Computed values

We ran revPBE+D3(BJ) on β-Si3N4 (P63/m) (started as P63) and found that its energy relative to the P63/m structure is 0.00 meV/atom.